Computed values

Task: estimate the r2SCAN ΔSCF on r2SCAN+rVV10 geometries result for a surface Ta atom (bonded to H and 4 N, and to Si of the adsorbate; 0.6 Å below the adsorbate-free surface's top heavy atom) beside reacted SiH3(NiPr2) (split into C6H16NSi (on N and Ta) and H (on Ta)) on distorted form of the adsorbate-free c-TaN(100) surface (0.65 nm⁻² coverage) (remark: its lab check passed, but had no case like this; the thin slab distorts; the surface is metastable, as it has a lower form; the slab is probably too thin, so it may be 0.4 eV off; its calibration, in a metal, may not carry over; other products may be lower).
Answer: Fermi-referenced Ta 4f7/2 XPS binding energy calibrated to a single measured peak 23.25 eV